DFT results

Ti-Pd-In compound Ti6PdIn (Pm-3), neutral Pd monovacancy, 32 atoms per supercell, pure elements as reference / PBEsol / defect formation enthalpy ΔH_f 4.3 eV
ZrSn3SSe7 (P1), neutral S-on-Se antisite (site 1 of 7), 24 atoms per supercell, pure elements as reference / HSE06+D3(BJ) (remark: doubtful: it includes the strain energy of another functional's geometry) / defect formation enthalpy ΔH_f -0.4 eV
BaY2O4 (Fd-3m), neutral O vacancy, 28-atom cell, from the pure elements / r2SCAN / defect formation enthalpy ΔH_f 6.7 eV
titanium manganese telluride (Ti2MnTe6) (P-3m1), neutral Ti-on-Mn antisite, 36 atoms per supercell, pure elements as reference / r²SCAN+rVV10 (remark: doubtful: it includes the strain energy of another functional's geometry) / defect formation enthalpy ΔH_f -1.2 eV
β-UNiO4, neutral Ni monovacancy, 24 atoms per supercell, pure elements as reference / TM (remark: doubtful: it includes the strain energy of another functional's geometry) / defect formation enthalpy ΔH_f 3.0 eV
indium selenide (In2Se5) (I4/m), neutral In monovacancy, supercell of 28 atoms, under indium-rich conditions / mBEEF (remark: doubtful: it includes the strain energy of another functional's geometry) / defect formation enthalpy ΔH_f 4.0 eV
Ca-Ti-Ir compound CaTi2Ir2 (I4/mmm), neutral interstitial Ir, 25 atoms per supercell, pure elements as reference / r2SCAN / defect formation enthalpy ΔH_f 0.8 eV
AgGeAsO5 (C2/c), neutral H interstitial, 32-atom cell, from the pure elements / HSE06 (remark: doubtful: it includes the strain energy of another functional's geometry) / defect formation enthalpy ΔH_f 1.2 eV
La-Y-Pt compound La2YPt2 (P4/mbm), neutral Pt monovacancy, 30 atoms per supercell, pure elements as reference / r²SCAN+SOC (remark: doubtful: it includes the strain energy of another functional's geometry) / defect formation enthalpy ΔH_f 2.7 eV
In2GaAl3As6 (P3m1), neutral Al vacancy (site 1 of 3), 36-atom cell, from the pure elements / PBEsol (remark: doubtful) / defect formation enthalpy ΔH_f 2.7 eV
Sn7Ge3Si4 (P1), neutral Si monovacancy (site 1 of 4), 42 atoms per supercell, pure elements as reference / MACE-MPA-0 (machine-learned potential) (remark: doubtful: a label or description may not fit the structure that was computed) / defect formation enthalpy ΔH_f -0.4 eV
Sr2Cu3Se2O2 (I4/mmm), neutral Cu monovacancy (4-fold site), 36 atoms per supercell, pure elements as reference / r2SCAN (remark: doubtful: a missing or small moment may come from starting with too little spin, or none) / defect formation enthalpy ΔH_f 0.6 eV
MgSb2F8, neutral F monovacancy (site 1 of 3) in a sheet, 33 atoms per supercell, pure elements as reference / HSE06 (remark: doubtful: it includes the strain energy of another functional's geometry) / defect formation enthalpy ΔH_f 4.7 eV
Ga3Al2N2P3 (I-4m2), neutral Li interstitial defect, 50 atoms per supercell, pure elements as reference / HSE06 (remark: doubtful: it includes the strain energy of another functional's geometry) / defect formation enthalpy ΔH_f -0.3 eV
lanthanum palladium zinc germanide (La2Pd3ZnGe4) (P-4m2), neutral Pd monovacancy (4-fold site), 30 atoms per supercell, pure elements as reference / PET-MAD-S 1.6 (machine-learned potential) / defect formation enthalpy ΔH_f 1.7 eV
In2SnTe (I-42d), neutral In-on-Sn antisite, 32-atom cell, from the pure elements / r²SCAN+D3(BJ) / defect formation enthalpy ΔH_f 0.7 eV
hafnium zinc gallium nitride (Hf4ZnGaN2) (P-6m2), neutral Zn monovacancy, 32 atoms per supercell, pure elements as reference / PBEsol / defect formation enthalpy ΔH_f 2.4 eV
CsNiC2N2Cl (I4/mmm), neutral Cs monovacancy, 28 atoms per supercell, pure elements as reference / r2SCAN / defect formation enthalpy ΔH_f 4.6 eV
Ti3Ir2Pd (P4/mmm), neutral Ir vacancy, 24-atom cell, from the pure elements / PET-OMAD-S (machine-learned potential) / defect formation enthalpy ΔH_f 2.8 eV
pentlandite-type FeCo8S8, neutral S monovacancy (5-fold site), 34 atoms per supercell, pure elements as reference / MACE-MPA-0 (machine-learned potential) / defect formation enthalpy ΔH_f 3.2 eV
GeSi2 (P2/m), neutral Ge monovacancy (site 2 of 2), supercell of 48 atoms, under germanium-rich conditions / vdW-DF3-opt1 (remark: doubtful: it includes the strain energy of another functional's geometry) / defect formation enthalpy ΔH_f 3.3 eV
In2BPAs2 (Imm2), neutral interstitial P, 30 atoms per supercell, pure elements as reference / PBEsol / defect formation enthalpy ΔH_f -1.1 eV
titanium arsenide (Ti4As3) (I-43d), neutral interstitial Ti, supercell of 28 atoms, under arsenic-rich conditions / r2SCAN / defect formation enthalpy ΔH_f 4.9 eV
Na4LiI5 (R-3m), neutral I vacancy (site 3 of 3), 30-atom cell, from the pure elements / LDA (remark: doubtful: it includes the strain energy of another functional's geometry) / defect formation enthalpy ΔH_f 4.0 eV